Crystal	Symmetry	System	Theory	Remark	Result
aqueous cleavage of the Si-O bond of SiH-O at a corner of the cage Si4O6, whose other corners bear H (a cluster model of hydrogen silsesquioxane) by HF with H3O⁺	-	with 3 extra water molecules treated explicitly, 1 mol L⁻¹ preassembled etchant, via an associative pathway	LC-ωPBE-D3(BJ)/SMD//B3LYP-D4	this method missed its lab check	Gibbs energy of activation at 25 °C taken as the largest increase from the reactants or any preceding minimum 46.2 kJ mol⁻¹; log10 k (Eyring, per bond, k in s⁻¹, 25 °C, 1 M preassociated etchant) 4.7
Mo3Al	Pm-3n	free-standing 0.75 nm thick (111) film, 11 atomic layers, both faces Al-terminated, 300 K, current along [10-1]	PBEsol on rescaled r²SCAN geometries	not checked against measurements	width-normalised Sharvin conductance G_Sh/W 2.35 G₀/nm; Sharvin conductance per unit cross section G_Sh/A 0.244 ×10¹⁵ S/m²; ballistic conductance per unit area relative to bulk 0.503; bulk-normalized conductivity (CRTA, same τ as bulk) 0.120
the midpoint of the slip by 1/6[11-2] on (111) in a random fcc Ag0.75Mg0.25 alloy	-	without segregation	r2SCAN	rough	normal displacement across the fault (positive for expansion) 0.07 Å
bare Si(100), with buckled dimers (p(2×2))	-	Cl atom (in AlCl2; bonded to Al; one of 2 alike) of reacted AlMeCl2 (split into AlCl2 (on Si) and CH3 (on Si)), coverage 0.85 per nm²	r²SCAN ΔSCF on r²SCAN+rVV10 geometries	its lab check passed, but had no case like this; other products may be lower	Cl 2p3/2 binding energy (referenced to the vacuum level of the adsorbate-free surface, calibrated to one measured line) 204.58 eV
GaAs	F-43m	Sb substituting for As at an intrinsic stacking fault (ISF) on (111), net charge 0 e	r²SCAN (VASP)	-	Q_Bader(Sb), site nearest the fault plane -0.4 e; closest antimony–gallium contact at the position nearest the plane of the fault 2.592 Å; off-center displacement of Sb at the site closest to the fault plane 0.01 Å; Q_Bader(Sb), far from the fault -0.4 e; shortest nearest-neighbour distance d(Sb–Ga) at a site remote from the fault 2.588 Å; off-center displacement of Sb far from the fault 0.00 Å
non-crystalline silicon oxycarbide containing 9 atom % C but no H (simulation cell Si42C10O64)	-	one Cl2 molecule, most favorable site in one cell, center to nearest glass atom 3.19 Å before insertion, shortest contact after insertion 3.22 Å for Cl–O	PBE0-D3(BJ) on r²SCAN+rVV10 geometries	not checked against measurements; the glass is a bond-switching model; for the intact gas, which may also react with the glass	incorporation energy E_inc (free-gas reference, negative means bound) -0.58 eV
slab model of the orthorhombic Pca21 HfO2 (101) surface (free-standing, 4 cation layers)	-	polarization along c, per 36 Å² cell: 3 H2O on each side, 1 H⁺ removed from the positive side and added to the negative side	HSE06 on r²SCAN+rVV10 geometries	not checked against measurements; sensitive to the arrangement of H; the k-mesh can miss a band edge	IE (positive polar face) 7.66 eV; ionization potential of the negatively polarized surface 6.40 eV; electron affinity E_vac − E_C on the side with positive bound polarization charge 2.13 eV; P− surface electron affinity 0.87 eV; theoretical energy band gap (counting any surface states) 5.5 eV
amorphous-phase HfOF2	-	ligand transfer F* + SiCl4 → Cl* + SiFCl3, which hands Cl to a top Hf atom (originally bonded to 6 F), 1.39 nm² slab cell	transition-state theory on ωB97M-V//r²SCAN+rVV10	r2SCAN+rVV10 missed its lab check on barriers; a higher saddle may lie on the way; one site of one small amorphous model	lg(r/s⁻¹) per free surface site at 150 °C, starting from the gas at a pressure of 1 Torr -4.4; lg(r/s⁻¹) per free surface site at 250 °C, starting from the gas at a pressure of 1 Torr -3.4; lg(r/s⁻¹) per free surface site at 350 °C, starting from the gas at a pressure of 1 Torr -2.7; log10 k_ads→TS (s⁻¹) at 150 °C, adsorbed state as reactant -0.7; log10 k_ads→TS (s⁻¹) at 250 °C, adsorbed state as reactant 1.7; log10 k_ads→TS (s⁻¹) at 350 °C, adsorbed state as reactant 3.4
C	Fd-3m	H at an interstitial site adjacent to H at an interstitial site, charge 0, C3v symmetry, local vibrational mode: the 2nd highest of 3, shared by the defect's H and H	r2SCAN	-	harmonic wavenumber ν̃ 3668 cm-1; harmonic frequency with both H atoms of the defect replaced by D 2680 cm-1; harmonic frequency with ¹³C replacing one ¹²C atom 1.01 Å from the defect's H 3661 cm-1
aqueous Si–Cl bond cleavage in SiCl2(OH)-Cl by H2O with the assistance of HF	-	3 additional explicit water molecules, 1 M etchant, associative mechanism	PBE0-D3(BJ)/SMD//B3LYP-D4	this method missed its lab check; the change with temperature is unreliable	common logarithm of the transition-state theory (TST) rate per bond per second in 1 molar etchant at 80 °C 3.7
gas-phase DEA channel MgF(NH2) + e⁻ → MgF + NH2⁻	-	-	B2GP-PLYP-D3(BJ)//ωB97X-D3(BJ)	not checked against measurements	E_th (thermochemical, 0 K) 2.83 eV
w-AlN with 18.8% Ge and 6.25% compensating vacancies on the cation sublattice	-	zero pressure, single Al36Ge9N48 SQS realization, lowest switching path found with all atoms free to move independently, 48 f.u.	r²SCAN+rVV10	-	saddle-point volume per cation site 21.36 Å3; lattice parameter ratio c/a of the transition-state structure 1.621; theoretical energy band gap (at the transition state) 3.0 eV
H2O adsorbed on Si-terminated IrSi(011) (axes b < a < c)	-	-	optB88-vdW//rev-vdW-DF2	the same calculation in rev-vdW-DF2 missed its lab check	adsorbate binding energy (negative = attractive) -0.68 eV
non-crystalline InGaZnO4 formed by cooling at 3 kelvin per picosecond	-	O atom (bonded to 3 Ga; 3.38 Å from the defect) at interstitial H (charge -1; as H on metal; nearest metals Ga at 1.6 Å, Zn at 2.0 Å, Zn at 2.4 Å, Ga at 3.1 Å and Zn at 3.1 Å)	r2SCAN	such values missed their lab check; a learned potential made the glass; usually not the lowest form at this charge	nuclear quadrupole coupling constant C_Q of ¹⁷O 5.50 MHz; EFG asymmetry parameter η 0.67
tetragonal P42/nmc Hf0.5Zr0.5O2 with Ti substituting 6.25% of the cations	-	ε_xx = ε_yy = -1% referred to the polar phase's (001) plane, this phase's own lowest-energy orientation, one SQS realization, Hf15Zr15Ti2O64	r²SCAN+rVV10	-	effective coordination number of Ti 4.6; average first-shell bond length of Ti 1.907 Å; effective coordination number of Hf 6.4; average first-shell bond length of Hf 2.118 Å; effective coordination number of Zr 6.7; average first-shell bond length of Zr 2.142 Å
clean Mo(110)	-	reaction OctSH → C8H17S* + H* (by C-H scission; OctSH = 1-octanethiol), in-plane cell area 1.54 nm²	rev-vdW-DF2//r²SCAN+rVV10	r2SCAN+rVV10 missed its lab check on barriers	E_TS − E_IS, with the adsorbed state as initial state (IS) 0.77 eV; apparent barrier (transition state vs. separated reactants) -1.49 eV